First-principles data

Crystal; Case; Theory; Remark; Transition level above valence band of 4H-SiC (+1/0) [eV]; Transition level above valence band of 4H-SiC (0/-1) [eV]
C_Si–H complex near the SiO2/4H-SiC(11-20) interface; 6.8 Å into the 4H-SiC from interface 1; hybrid DFT (HSE06); "one site in one model; this method missed its lab check"; 1.47; 2.59